Calculated properties

Q: What does r2SCAN+U give for MgCoP2O7 in P-1?
A: The mean Co spin moment together with the spin it induces in its surroundings is 3 Bohr magnetons.